DFT results

## Ca2YbTaO6 (calcium ytterbium tantalum oxide) (P2_1/c)
r2SCAN results
ρ: 6.86 g/cm^3
formation energy ΔEcp relative to the most competing phases: -4 meV atom⁻¹
cohesive energy per atom: 6.50 eV atom⁻¹

## FeAlTiO5 (iron aluminum titanium oxide) (Cmc2_1)
r²SCAN+U results
ρ: 4.05 g/cm^3
formation energy ΔEcp relative to the most competing phases: 37 meV atom⁻¹

## Re3BC (P6_3mc)
r2SCAN results
atomic volume: 11.1 Å^3/atom

## Ni(NH3)2Br2 (Cm)
r²SCAN+rVV10 results
ρ: 3.16 g/cm^3
formation energy ΔEcp relative to the most competing phases: 45 meV atom⁻¹
cohesive energy per atom: 3.38 eV atom⁻¹